Simulation summary

| Crystal | Case | Functional | Remark | Marcus barrier for hole capture in charge state -1 [eV] |
|---|---|---|---|---|
| monoclinic ZrO₂ | Ba atom occupying a Zr lattice site, N↑ − N↓ equivalent to 0 μB at q = 0 and 1 μB at q = -1 | r²SCAN | one charge is never the lowest (negative U); the host also self-traps holes; from an extrapolated curve; such barriers missed their lab check, and real ones can be far lower | 0.37 |